DFT results

Calculations on an oxygen self-interstitial in trigonal In4 O9 Sc2 [P-3c1] with r²SCAN with HSE06 band edges yield a (+2/+1) charge transition level above the VBM of 0.71 eV, a (+2/+1) charge transition level below the CBM of 3.30 eV, a (+1/0) charge transition level above the VBM of 0.90 eV, a (+1/0) charge transition level below the CBM of 3.11 eV, a (0/−2) charge transition level above the VBM of 2.55 eV and a (0/−2) charge transition level below the CBM of 1.46 eV.

Calculations on a nitrogen-for-sulfur substitution in PbFCl-type NdSF (in the growth that favours it most) with r²SCAN with HSE06 band edges (remark: further charges may be stable) yield a formation energy with the Fermi level at midgap of 2.22 eV.

Calculations on a (100) slab of orthorhombic Cl7 Ga3 [Pna21] (terminated by half a layer of Cl over Cl, from the bulk band edges) with r²SCAN+rVV10 yield an E_vac − E_VBM of 7.37 eV.

Calculations on a (001) slab of tetragonal B2 Ta3 [P4/mbm] (terminated by 2 Ta over TaB2) with r2SCAN yield an electron work function of 4.51 eV.

With PBE0, we obtain for an indium-for-zinc substitution paired with an indium-for-zinc substitution in wurtzite ZnO a pair binding energy for (In_Zn–In_Zn)^+2 from In_Zn^+1 + In_Zn^+1 (energy released on pairing) of -0.50 eV.

Calculations on scheelite-type ScVO4 [I41/a] with r2SCAN yield a nearest-neighbour V–O distance of 1.73 Å and a nearest-neighbour Sc–O distance of 2.19 Å.

With r²SCAN with HSE06 band edges, we obtain for a fluorine-for-oxygen substitution in 3R delafossite YCuO2 (in the growth that favours it most) (remark: further charges may be stable) a formation energy with the Fermi level at midgap of 2.29 eV.

Calculations on the (001) surface of Fe7(PO4)6 [P-1] (ending in O over FeO) with r²SCAN+U yield a displacement of surface oxygen atoms away from the middle of the slab of 0.04 Å.